Simulation summary

Q: What does RPBE give for a vacant O site near the interface of (001)-oriented monoclinic HfO2 on amorphous SiO2 (0.5 Å into the monoclinic HfO2 from interface 2, total charge 0, reaction: the O vacancy + H2 → 2 H on its cations) (remark: one path at one site in one model; not checked against measurements)?
A: The energy of the transition state relative to the neutral site alone and H2 in the gas is 1.68 eV and the energy of the final state relative to the neutral site alone and H2 in the gas is -0.55 eV.

Q: What does HISS give for an O vacancy close to the interface of polar 4H-SiC surfaces with nitrided SiO2 (0.6 Å into the amorphous SiO2 from interface 2, the C face, (000-1), of 4H-SiC against nitrided SiO2, total charge 0, reaction: Si-C + H2 → Si-H + H-C) (remark: one path at one site in one model; not checked against measurements)?
A: The energy of the transition state relative to the neutral site alone and H2 in the gas is 2.47 eV and the energy of the final state relative to the neutral site alone and H2 in the gas is -0.32 eV.

Task: estimate the HISS result for an intact Hf–O bond close to the HfO2/GaN(0001) interface (1.4 Å into the amorphous HfO2 from interface 1, the Ga face, (0001), of GaN against HfO2, total charge 0, reaction: among the atoms of Hf-O + H2, a step that breaks H-H and forms O-H, Hf-H and Hf-H) (remark: one path at one site in one model; a more direct path may be much lower; not checked against measurements).
Answer: energy of the transition state relative to the neutral site alone and H2 in the gas 2.26 eV